{"compound": "all-amorphous Al2O3-on-SiO2 stack", "system": "Al atom (bonded to 3 O at 1.73 to 1.88 Å; 1.6 Å from the defect's centre; 1.1 Å into the amorphous Al2O3 from the interface) at an O vacancy (charge 0; 1.2 Å into the amorphous Al2O3 from the interface) in a stack", "method": "HSE06", "remark": "one small model of the interface", "ground-state intrinsic atomic orbital (IAO) charge on the aluminum atom [e]": 0.90}
{"compound": "all-amorphous Al2O3-on-Si3N4 stack", "system": "Al atom (bonded to 1 O at 1.72 Å and 3 N at 1.81 to 1.94 Å; 0.8 Å into the amorphous Si3N4 from the interface) in a stack", "method": "HSE06", "remark": "one small model of the interface", "ground-state intrinsic atomic orbital (IAO) charge on the aluminum atom [e]": 1.21}
{"compound": "Al2O3 on GaN(0001)", "system": "Al atom (bonded to 5 O at 1.82 to 1.93 Å; 2.3 Å from the defect's centre; 4.2 Å into the amorphous Al2O3 from the interface at the N face (000-1) of GaN) at interstitial H (charge +1; 3.5 Å into the amorphous Al2O3 from the interface at the N face (000-1) of GaN) in a stack", "method": "HSE06", "remark": "one small model of the interface; the glass has partly ordered; includes a wider rearrangement of the stack", "ground-state intrinsic atomic orbital (IAO) charge on the aluminum atom [e]": 1.33}
{"compound": "Al2O3 on Ga-terminated GaSb(001)", "system": "Al atom (bonded to 5 O at 1.79 to 1.97 Å; 1.4 Å into the amorphous Al2O3 from the interface) in a stack", "method": "HSE06", "remark": "one small model of the interface", "ground-state intrinsic atomic orbital (IAO) charge on the aluminum atom [e]": 1.29}